First-principles data

β-Si3N4(0001) functionalized with 6.0 NH2 and 6.0 NH per square nanometer, reaction N-H* + AlBr3 → N-AlBr2* + HBr (first ligand exchange), 1.50 nm² supercell by rev-vdW-DF2//r²SCAN+rVV10 (remark: r2SCAN+rVV10 missed its lab check on barriers; a higher saddle may lie on the way; the saddle may be that of another motion) → ΔE‡ relative to the adsorbed reactants 1.37 eV, energy of the transition state with respect to the infinitely separated reactants -0.81 eV, reverse barrier from an intermediate 0.35 eV, largest energy rise from any state to any later state along the reaction coordinate, including product desorption 1.69 eV